- Al2AgY6 [Immm]: DFT (r2SCAN) mean atomic volume 27.9 A^3/atom
- Cs2KInH6 [Fm-3m]: DFT (r2SCAN) density of states effective mass for electrons 0.37 mₑ, CB effective density of states at room temperature 5.7e+18 per cm³, CB1–CB2 separation 3.42 eV, m_h 8.3 mₑ, hole density-of-states effective mass 21 mₑ, valence-band effective DOS at room temperature 2.3e+21 per cm³